α-Al2O3 [R-3c], Ge on Al's site next to Si on Al's site, in its lowest form at each charge by DD-r²SCAN (remark: not checked against measurements) -> relaxation volume in charge state -2 with the Fermi level at the valence band maximum 23.3 Å^3, defect relaxation volume in charge state -2 at E_F = E_CBM 7.2 Å^3, change in formation energy per unit tensile biaxial strain in the (001) plane for charge state -2 with the Fermi level at the valence band maximum -874 meV/%, dE^f/dε under [100] uniaxial tension, charge state -2, E_F = E_V -308 meV/%
MgZnSe2 [P-4m2], Ti_i center, alloy with an ordered atomic arrangement by r²SCAN+rVV10 with HSE06 band edges (remark: a lower state may be missing; less sure for a partly filled d or f shell; an unsure finite-size correction; a charge may not be stable; the host's gap may be too narrow) -> ε(+3/+2) − E_v 0.40 eV, E_c − ε(+3/+2) 2.54 eV